Simulation summary

the gas-phase reaction Al(N(CH3)2)2(acac) → Al(N(CH3)2)(CH3N)(acac) + CH3, acac: acetylacetonate
functional: optB88-vdW//PBE0-D3(BJ)
remark: not checked against measurements
ΔrH(298 K): 348.4 kJ/mol

gas-phase reaction Si2H6 + NH3 → SiH2(SiH3)(NH2) + H2
functional: CCSD(T)//PBE0-D3(BJ)
ΔH_rxn at 298 K: -26.3 kJ/mol

gas-phase reaction Rh(acac)3 + NH3 → Rh(NH2)(acac)2 + Hacac, acac: acetylacetonato
functional: r2SCAN-D4//PBE0-D3(BJ)
remark: not checked against measurements
ΔH_rxn at 298 K: 152.4 kJ/mol

gas-phase reaction Ga(OtBu)3 + NH3 → Ga(NH2)(OtBu)2 + tBuOH
functional: ωB97M(2)//PBE0-D3(BJ)
remark: not checked against measurements
ΔH_rxn at 298 K: 29.9 kJ/mol